crystal, symmetry, case, method, Ta displacement from the ideal lattice site [Å]
alpha-aluminum oxide, R3̄c, "tantalum at the aluminum position, q = +2", r²SCAN, 0.04